Relaxed structures from a DFT study of Ti on Ga's site at the Ga core of the 90° Shockley partial in GaAs (F-43m)

They can include metastable forms and reference structures, such as a clean host or a free molecule. Learned potentials proposed many of the starting structures, and made any amorphous part.

The defect in the dipole's cell (As288Ga287Ti, net moment 1 μB), relaxed in r2SCAN:
576
Lattice="19.6274 -19.6999 0.0151 21.968 19.6999 -0.0305 0 0 16.0337" pbc="T T T"
As 15.682 -13.529 0.008
Ga 18.004 -12.708 0.008
As 10.981 -10.25 0.019
As 17.97 -10.248 0.007
Ga 20.291 -9.434 0.005
As 20.325 -6.975 0.007
As 27.201 -6.994 0.001
Ga 22.642 -6.153 0.004
Ga 29.503 -6.203 0.021
Ga 8.595 -6.123 0.014
Ga 15.701 -6.135 0
As 8.505 -3.669 0.013
As 22.763 -3.692 0.002
As 29.56 -3.744 0.014
Ga 3.818 -2.86 0.009
Ga 18.188 -2.864 0.001
Ga 25.082 -2.864 -0.005
As 3.484 -0.408 0.038
As 18.523 -0.42 -0.004
Ga 1.13 0.416 -0.001
As 35.446 2.829 0.002
As 21.141 2.872 -0.002
As 14.363 3.006 0.004
Ga 23.471 3.709 -0.005
Ga 37.759 3.713 -0.016
Ga 16.644 3.753 0.01
As 30.602 6.107 0.03
As 16.714 6.189 0.012
As 23.582 6.163 -0.001
Ga 12.143 6.989 -0.013
Ga 19.006 6.994 0.003
Ga 25.911 6.977 0.002
Ga 32.939 6.961 -0.002
As 12.135 9.418 -0.007
As 19.025 9.441 0.005
As 25.947 9.438 -0.002
Ga 14.431 10.209 0.03
Ga 21.322 10.268 -0.005
Ga 28.272 10.261 0.009
As 21.283 12.723 -0.01
As 28.245 12.725 -0.008
Ga 16.687 13.466 -0.008
Ga 23.586 13.549 -0.014
As 23.479 16.004 -0.026
Ga 18.848 16.801 -0.023
Ga 7.926 0.413 0.069
Ga 30.587 3.621 0.085
As 14.404 12.647 0.071
Ga 31.869 -3.016 0.215
Ga 13.883 0.624 0.288
As 32.425 -0.626 0.721
Ga 11.676 0.611 1.405
As 34.719 -0.614 1.74
As 12.262 -3.592 1.885
Ga 24.326 0.427 1.933
As 10.975 2.939 1.919
As 16.985 -16.814 2.006
Ga 19.292 -15.984 2.008
As 19.173 -13.532 2.008
As 26.044 -13.501 1.989
Ga 14.473 -12.741 2.013
Ga 21.481 -12.715 2.004
As 14.467 -10.259 2.008
As 21.441 -10.26 2.006
As 28.304 -10.248 1.997
Ga 30.614 -9.505 2.007
Ga 9.818 -9.39 2.029
Ga 16.803 -9.431 2.013
Ga 23.744 -9.437 2.004
As 30.604 -7.078 2.011
As 16.84 -6.962 2.018
As 23.769 -6.983 2.006
As 9.83 -6.9 2.015
Ga 19.178 -6.151 2.012
Ga 26.073 -6.176 2.002
Ga 12.185 -6.068 1.955
As 5.026 -3.669 2.023
As 19.305 -3.69 2.017
As 26.165 -3.718 2
Ga 35.103 -3.033 2.007
Ga 21.642 -2.857 2.003
Ga 28.468 -2.932 2.014
Ga 14.699 -2.81 1.988
As 28.787 -0.475 1.95
As 21.971 -0.409 1.983
Ga 17.509 0.412 2.037
Ga 39.279 0.433 1.96
As 4.239 2.873 1.994
As 17.723 2.87 2.012
As 24.637 2.874 1.988
Ga 34.156 3.576 2.007
Ga 20.023 3.7 2.008
Ga 27.009 3.671 1.998
Ga 6.492 3.76 1.959
Ga 13.218 3.826 1.981
As 27.089 6.14 2
As 34.102 6.076 1.993
As 13.274 6.244 2.01
As 20.131 6.156 2.007
Ga 29.436 6.946 2.04
Ga 8.699 7.024 1.961
Ga 15.578 6.988 2.016
Ga 22.437 6.989 2.005
As 15.583 9.423 2.029
As 22.473 9.447 2.002
As 29.463 9.432 2.013
Ga 17.872 10.243 2.01
Ga 24.787 10.273 2.001
As 17.832 12.691 2.007
As 24.761 12.734 1.994
Ga 20.117 13.527 1.995
Ga 27.079 13.571 1.999
As 20.005 15.98 1.981
Ga 22.286 16.82 1.975
As 21.968 19.277 1.964
Ga 32.889 -6.301 2.117
Ga 7.347 -2.79 2.055
As 15.221 -0.399 2.066
Ga 4.636 0.423 2.053
As 31.708 2.773 2.137
As 32.852 -3.869 2.24
As 7.011 -0.338 2.188
Ga 31.032 0.398 2.452
As 11.793 -0.371 3.694
Ga 11.196 -2.757 3.929
As 38.074 -0.428 3.902
Ga 27.642 0.406 3.905
Ga 35.692 0.417 3.875
Ga 9.857 3.809 3.938
As 20.438 -16.822 4.013
Ga 22.73 -15.994 4.015
As 15.678 -13.54 4.012
As 22.618 -13.543 4.012
Ga 18.002 -12.716 4.011
Ga 24.908 -12.72 4.007
As 10.983 -10.264 4.025
As 17.972 -10.256 4.013
As 24.864 -10.273 4.01
Ga 27.157 -9.473 4.005
Ga 13.308 -9.393 4.009
Ga 20.292 -9.439 4.01
As 20.327 -6.981 4.012
As 27.156 -7.041 4.01
As 13.33 -6.907 3.993
Ga 29.465 -6.333 4.015
Ga 22.641 -6.154 4.008
Ga 15.685 -6.112 4.024
Ga 8.675 -6.001 4.024
As 29.458 -3.917 4.003
As 36.234 -3.766 4.03
As 22.758 -3.698 4.006
As 15.786 -3.646 4.038
As 8.702 -3.492 4.024
Ga 3.78 -2.876 4.012
Ga 25.073 -2.877 4.001
Ga 18.168 -2.849 4.023
As 3.429 -0.423 4.001
As 25.343 -0.422 3.976
Ga 1.117 0.422 3.985
Ga 20.88 0.422 4.025
As 28.148 2.829 4.026
As 14.293 2.873 3.966
As 21.16 2.873 4.007
As 35.417 2.86 3.994
As 7.574 3.004 3.984
Ga 16.587 3.686 4.009
Ga 23.489 3.705 3.998
Ga 37.756 3.702 3.974
As 16.684 6.141 4.017
As 9.846 6.24 3.951
As 23.598 6.166 4.002
Ga 32.942 6.944 4.007
Ga 12.136 7.021 4.01
Ga 18.983 6.963 4.009
Ga 25.927 6.99 4.002
As 12.129 9.448 4.014
As 19.011 9.415 4.009
As 25.971 9.459 4
Ga 14.438 10.196 4.041
Ga 21.308 10.252 4.006
Ga 28.302 10.303 4.009
As 21.27 12.707 3.999
As 28.307 12.786 3.997
Ga 16.687 13.483 4.019
Ga 23.571 13.533 3.994
As 23.452 15.986 3.982
Ga 18.849 16.82 3.977
As 18.536 -0.407 4.077
Ga 14.087 0.4 4.064
Ga 30.569 3.612 4.132
As 30.597 6.098 4.072
As 14.421 12.625 4.08
Ga 31.667 -3.042 4.244
Ga 8.072 0.613 4.253
As 31.152 -0.638 4.771
Ga 10.298 0.6 5.321
As 28.849 -0.621 5.764
As 34.778 -0.478 5.925
Ga 39.239 0.42 5.92
As 10.941 2.921 5.912
As 21.957 19.283 5.949
As 16.957 -16.823 6.013
Ga 19.27 -15.994 6.015
As 19.16 -13.539 6.019
As 26.043 -13.503 6.023
Ga 14.512 -12.702 6.019
Ga 21.469 -12.722 6.018
As 21.431 -10.266 6.019
As 28.307 -10.258 6.007
As 14.487 -10.235 6.01
Ga 30.609 -9.482 6.034
Ga 9.819 -9.395 6.028
Ga 16.819 -9.422 6.017
Ga 23.733 -9.443 6.013
As 30.602 -7.052 6.042
As 16.855 -6.962 6.016
As 23.754 -6.993 6.016
As 9.83 -6.905 6.024
Ga 19.189 -6.151 6.017
Ga 26.059 -6.204 6.018
Ga 12.178 -6.056 6.014
As 26.125 -3.757 6.015
As 4.996 -3.7 6.008
As 19.317 -3.695 6.017
As 12.235 -3.57 6.018
Ga 28.424 -3.026 5.989
Ga 21.652 -2.863 6.015
Ga 35.078 -2.942 6.018
Ga 7.301 -2.81 6
As 6.74 -0.4 6.043
As 21.984 -0.416 6.027
Ga 4.46 0.415 6.033
Ga 24.303 0.438 6.003
As 4.231 2.878 6.006
As 17.704 2.867 6.017
As 24.62 2.883 6.012
Ga 13.232 3.714 5.976
Ga 20.019 3.689 6.008
Ga 26.976 3.699 6.003
Ga 34.236 3.692 6.037
Ga 6.496 3.756 6.013
As 20.126 6.148 6.012
As 13.257 6.164 5.995
As 27.078 6.16 6.014
As 34.157 6.154 6.01
Ga 8.706 7.005 5.97
Ga 15.554 6.959 6.021
Ga 22.436 6.977 6.006
Ga 29.421 6.973 6.048
As 15.573 9.401 6.041
As 22.469 9.435 6.007
As 29.458 9.449 6.021
Ga 17.867 10.22 6.013
Ga 24.783 10.257 6.004
As 17.836 12.667 6.011
As 24.749 12.716 5.997
Ga 20.113 13.528 6.001
Ga 27.065 13.546 5.993
As 20 15.986 5.986
Ga 22.281 16.824 5.984
Ga 32.897 -6.29 6.094
Ga 14.648 -2.785 6.063
Ga 17.351 0.421 6.076
As 32.866 -3.856 6.173
As 14.97 -0.338 6.198
As 31.909 2.825 6.151
Ga 32.551 0.443 6.458
As 10.164 -0.403 7.607
Ga 10.809 -2.78 7.916
As 25.505 -0.421 7.943
Ga 27.897 0.419 7.9
Ga 35.93 0.392 7.884
Ga 9.87 3.772 7.926
As 20.428 -16.825 8.02
Ga 22.721 -15.995 8.021
As 15.682 -13.531 8.028
As 22.623 -13.538 8.021
Ga 18.004 -12.709 8.028
Ga 24.907 -12.681 8.017
As 10.982 -10.251 8.037
As 17.971 -10.248 8.027
As 24.879 -10.237 8.018
Ga 13.315 -9.413 8.018
Ga 20.291 -9.433 8.025
Ga 27.185 -9.446 8.015
As 20.325 -6.974 8.027
As 27.202 -6.995 8.022
As 13.354 -6.94 7.999
Ga 22.642 -6.152 8.024
Ga 29.503 -6.202 8.039
Ga 8.593 -6.124 8.027
Ga 15.703 -6.135 8.024
As 36.226 -3.794 8.005
As 8.499 -3.67 8.017
As 15.828 -3.678 8.027
As 22.763 -3.692 8.023
As 29.56 -3.744 8.031
Ga 3.799 -2.871 8.021
Ga 18.188 -2.865 8.026
Ga 25.083 -2.863 8.014
As 18.527 -0.421 8.038
As 38.226 -0.435 7.964
Ga 1.084 0.415 8.018
Ga 7.876 0.396 8.025
Ga 20.849 0.423 8.013
As 35.446 2.828 8.02
As 7.627 2.878 7.99
As 21.14 2.871 8.019
As 28.185 2.858 7.985
As 14.369 3.008 8.009
Ga 23.471 3.708 8.014
Ga 37.758 3.712 8.003
Ga 16.649 3.756 8.02
As 30.602 6.106 8.047
As 9.84 6.205 7.966
As 16.713 6.19 8.025
As 23.582 6.162 8.017
Ga 12.137 6.979 7.995
Ga 19.006 6.993 8.017
Ga 25.911 6.976 8.019
Ga 32.94 6.96 8.015
As 12.132 9.41 8.007
As 19.022 9.439 8.021
As 25.946 9.436 8.015
Ga 14.428 10.205 8.045
Ga 21.319 10.264 8.011
Ga 28.271 10.259 8.025
As 21.276 12.718 8.006
As 28.243 12.721 8.007
Ga 16.686 13.464 8.009
Ga 23.578 13.541 8.001
As 23.464 15.995 7.989
Ga 18.847 16.8 7.995
As 3.414 -0.423 8.056
Ga 30.587 3.621 8.102
As 14.402 12.644 8.087
Ga 31.87 -3.016 8.233
Ga 13.909 0.624 8.25
As 32.427 -0.626 8.739
Ga 11.653 0.614 9.212
As 34.721 -0.615 9.759
As 12.227 -3.558 9.884
As 10.984 2.922 9.896
As 16.983 -16.816 10.027
Ga 19.289 -15.986 10.029
As 19.173 -13.533 10.028
As 26.048 -13.511 10.003
Ga 14.473 -12.742 10.033
Ga 21.48 -12.716 10.026
As 14.467 -10.259 10.028
As 21.441 -10.261 10.025
As 28.31 -10.274 10.015
Ga 30.614 -9.512 10.022
Ga 9.817 -9.389 10.044
Ga 16.802 -9.43 10.033
Ga 23.743 -9.436 10.026
As 30.604 -7.084 10.027
As 16.84 -6.962 10.041
As 23.77 -6.983 10.025
As 9.826 -6.899 10.029
Ga 19.178 -6.151 10.033
Ga 26.074 -6.177 10.022
Ga 12.173 -6.043 9.966
As 5.007 -3.686 10.034
As 19.304 -3.69 10.041
As 26.166 -3.719 10.018
Ga 35.104 -3.035 10.025
Ga 21.641 -2.857 10.023
Ga 28.469 -2.933 10.032
Ga 14.669 -2.795 10.005
As 28.789 -0.475 9.967
As 21.97 -0.409 10.009
Ga 4.588 0.421 10.04
Ga 24.325 0.427 9.954
Ga 39.276 0.431 9.988
As 4.241 2.875 10.004
As 17.709 2.871 10.03
As 24.636 2.874 10.008
Ga 34.156 3.576 10.025
Ga 6.503 3.749 9.98
Ga 20.015 3.697 10.026
Ga 27.008 3.671 10.016
Ga 13.217 3.825 9.986
As 27.088 6.14 10.018
As 34.102 6.076 10.011
As 13.272 6.241 10.019
As 20.126 6.153 10.023
Ga 8.712 6.989 9.979
Ga 15.576 6.986 10.03
Ga 22.433 6.985 10.021
As 15.581 9.421 10.045
As 22.468 9.442 10.018
As 29.462 9.432 10.03
Ga 17.87 10.242 10.027
Ga 24.782 10.267 10.017
As 17.831 12.689 10.025
As 24.753 12.725 10.009
Ga 20.115 13.525 10.013
Ga 27.069 13.558 10.013
As 20.004 15.979 9.999
Ga 22.284 16.818 9.995
As 21.964 19.276 10
Ga 32.888 -6.304 10.134
Ga 7.325 -2.818 10.051
As 6.936 -0.379 10.112
As 15.165 -0.38 10.097
Ga 17.469 0.415 10.063
Ga 29.436 6.945 10.057
As 31.709 2.773 10.155
As 32.852 -3.872 10.257
Ga 31.033 0.398 10.47
As 11.63 -0.311 11.543
Ga 11.145 -2.728 11.933
As 38.074 -0.429 11.928
Ga 27.645 0.406 11.922
Ga 35.692 0.416 11.895
Ga 9.865 3.734 11.947
As 20.445 -16.825 12.031
Ga 22.739 -15.999 12.03
As 15.678 -13.541 12.031
As 22.623 -13.547 12.029
Ga 18.002 -12.717 12.03
Ga 24.916 -12.729 12.024
As 10.981 -10.26 12.041
As 17.973 -10.258 12.031
As 24.868 -10.281 12.026
Ga 27.163 -9.484 12.018
Ga 13.304 -9.383 12.023
Ga 20.292 -9.441 12.029
As 20.328 -6.983 12.03
As 27.159 -7.049 12.025
As 13.321 -6.894 12.003
Ga 29.466 -6.336 12.031
Ga 22.641 -6.155 12.027
Ga 15.678 -6.102 12.04
Ga 8.665 -6.007 12.036
As 29.459 -3.92 12.02
As 36.235 -3.768 12.048
As 22.76 -3.699 12.023
As 8.679 -3.504 12.031
Ga 3.789 -2.876 12.032
Ga 25.074 -2.876 12.018
Ga 18.154 -2.846 12.04
As 3.461 -0.42 12.034
As 25.347 -0.422 11.993
Ga 1.139 0.42 12.014
Ga 20.862 0.421 12.044
Ga 8.195 0.508 12.033
As 28.149 2.83 12.043
As 7.588 2.935 11.981
As 14.271 2.888 11.988
As 21.152 2.872 12.025
As 35.417 2.859 12.012
Ga 16.573 3.687 12.027
Ga 23.484 3.703 12.016
Ga 37.756 3.701 11.993
As 16.68 6.142 12.034
As 9.861 6.185 11.971
As 23.594 6.164 12.019
Ga 32.941 6.947 12.024
Ga 12.137 7.01 12.024
Ga 18.98 6.962 12.026
Ga 25.924 6.988 12.019
As 12.127 9.438 12.029
As 19.011 9.415 12.026
As 25.967 9.457 12.017
Ga 21.308 10.252 12.023
Ga 28.298 10.299 12.026
As 21.271 12.708 12.017
As 28.3 12.781 12.012
Ga 16.686 13.481 12.037
Ga 23.573 13.534 12.012
As 23.458 15.989 12.001
Ga 18.85 16.819 11.996
As 15.769 -3.635 12.052
As 18.509 -0.403 12.098
Ga 13.961 0.424 12.069
Ga 30.57 3.613 12.149
As 30.597 6.099 12.089
Ga 14.436 10.191 12.057
As 14.42 12.621 12.097
Ga 31.668 -3.044 12.26
As 31.153 -0.639 12.787
Ti 10.352 0.523 13.491
As 28.85 -0.623 13.78
As 34.775 -0.479 13.943
Ga 39.25 0.421 13.941
As 16.963 -16.823 14.03
Ga 19.278 -15.996 14.032
As 19.164 -13.541 14.036
As 26.057 -13.524 14.033
Ga 14.51 -12.699 14.034
Ga 21.473 -12.725 14.034
As 21.433 -10.269 14.035
As 28.312 -10.27 14.019
As 14.485 -10.231 14.022
Ga 30.61 -9.486 14.049
Ga 9.817 -9.391 14.044
Ga 16.817 -9.42 14.032
Ga 23.735 -9.447 14.027
As 16.853 -6.96 14.028
As 23.756 -6.996 14.032
As 9.825 -6.901 14.039
Ga 19.187 -6.15 14.032
Ga 26.06 -6.206 14.03
Ga 12.168 -6.041 14.022
As 26.126 -3.759 14.03
As 5.014 -3.685 14.029
As 19.315 -3.695 14.028
As 12.209 -3.55 14.025
Ga 28.424 -3.027 14.004
Ga 21.65 -2.864 14.028
Ga 35.077 -2.943 14.035
Ga 7.323 -2.792 14.027
As 6.892 -0.358 14.04
As 21.983 -0.417 14.036
Ga 4.564 0.416 14.043
Ga 24.302 0.438 14.016
As 4.25 2.873 14.019
As 10.956 2.93 13.989
As 17.69 2.867 14.035
As 24.619 2.883 14.027
Ga 6.522 3.728 14.011
Ga 13.234 3.742 14.009
Ga 20.009 3.688 14.025
Ga 26.975 3.7 14.02
As 20.122 6.148 14.029
As 13.264 6.183 14.018
As 27.077 6.16 14.031
As 34.156 6.155 14.027
Ga 8.718 6.988 13.979
Ga 15.562 6.967 14.041
Ga 22.434 6.978 14.023
As 22.47 9.438 14.024
As 29.456 9.45 14.038
Ga 17.87 10.225 14.031
Ga 24.785 10.262 14.021
As 17.839 12.67 14.028
As 24.756 12.723 14.014
Ga 20.117 13.531 14.019
Ga 27.073 13.557 14.011
As 20.006 15.989 14.004
Ga 22.289 16.827 14.003
As 21.975 19.286 13.975
As 30.602 -7.056 14.058
Ga 32.897 -6.292 14.111
Ga 14.623 -2.772 14.076
Ga 17.297 0.424 14.088
Ga 34.235 3.693 14.054
Ga 29.421 6.974 14.065
As 15.577 9.407 14.059
As 32.865 -3.858 14.19
As 14.889 -0.319 14.208
As 31.909 2.826 14.168
Ga 32.549 0.444 14.475
As 10.218 -0.445 15.84
Ga 27.897 0.418 15.915
Ga 35.928 0.393 15.898
As 20.44 -16.825 16.036
Ga 22.733 -16 16.033
As 22.629 -13.542 16.035
Ga 24.914 -12.689 16.023
As 24.881 -10.243 16.03
Ga 13.314 -9.412 16.03
Ga 27.184 -9.443 16.022
As 13.352 -6.938 16.005
As 36.227 -3.792 16.022
As 15.827 -3.678 16.026
Ga 10.832 -2.827 15.99
As 25.505 -0.421 15.956
As 38.224 -0.435 15.977
Ga 20.847 0.423 16.017
As 7.637 2.888 16.02
As 28.185 2.858 16
Ga 9.872 3.806 15.979
As 9.841 6.23 15.998
